At the PBE level, Ti₃Nb₃Sb₂ (R32, No. 155) shows a formation energy per atom of -0.34 eV/atom. According to r2SCAN, PbFeO(BO₃) (Pnma, No. 62) has a formation energy per atom of -1.91 eV/atom. At the r2SCAN level, NbNTe (Pmmn) shows a formation energy per atom of -0.77 eV/atom. At the r2SCAN+rVV10 level, Ca₄SbAsO (Pnma, No. 62) shows a formation energy per atom of -1.85 eV/atom. According to r2SCAN, Hf2OsTe2 (R-3m) has a formation energy per atom of -0.39 eV/atom. At the r2SCAN+rVV10 level, ReO₂I₂ (P4/mmm, No. 123) shows a formation energy per atom of -0.94 eV/atom. At the r2SCAN+rVV10 level, CsPt (P6₃/mmc, No. 194) shows a formation energy per atom of -0.04 eV/atom. According to PBE, LiLaSb₂ (P4/nmm, No. 129) has a formation energy per atom of -0.92 eV/atom. According to PBE, SrHfF₆ (Cmme, No. 67) has a formation energy per atom of -3.84 eV/atom. At the r2SCAN level, LiSrH₃ (P3̄m1, No. 164) shows a formation energy per atom of -0.60 eV/atom. At the HSE06 level, Lu2MgZrO6 (Cmc21) shows a formation energy per atom of -3.42 eV/atom. At the r2SCAN level, NaFe₂VN₄ (Pmn2₁, No. 31) shows a formation energy per atom of -0.47 eV/atom. At the r2SCAN+rVV10 level, CsSb₄O₆Cl (P6/mmm, No. 191) shows a formation energy per atom of -1.52 eV/atom. According to HSEsol, TlGa₂TeCl₅ (P1̄, No. 2) has a formation energy per atom of -1.09 eV/atom. According to r2SCAN, orthorhombic As₂O₅ has a formation energy per atom of -1.21 eV/atom. Measurements on As2O5 (P212121) find a formation enthalpy of -221.1 kcal/mol, or -1.37 eV/atom (298 K). At the r2SCAN+rVV10 level, Cd₃Si₁₃P₁₂Cl₁₀ (P3, No. 143) shows a formation energy per atom of -0.63 eV/atom. According to r2SCAN, SrSnN₂ (I4̄m2, No. 119) has a formation energy per atom of -0.31 eV/atom. At the r2SCAN+rVV10 level, Hg3Zn2Te5 (Imm2) shows a formation energy per atom of -0.30 eV/atom. According to r2SCAN, Cs₂PtIrO₄ (Amm2, No. 38) has a formation energy per atom of -1.08 eV/atom. According to r2SCAN, Gd₂CuO₄ (I4/mmm, No. 139) has a formation energy per atom of -2.88 eV/atom. At the r2SCAN level, Ti6Ni8Be15 (Fm-3m) shows a formation energy per atom of -0.41 eV/atom. At the r2SCAN level, MnCo2B (I-4) shows a formation energy per atom of -0.15 eV/atom. According to HSEsol, vacancy-ordered double perovskite Cs₂TiCl₆ has a formation energy per atom of -2.04 eV/atom. In the lab, it shows a formation enthalpy of -1797 kJ/mol. According to r2SCAN+U, LiFe(SO4)F2 (P-1) has a formation energy per atom of -2.10 eV/atom.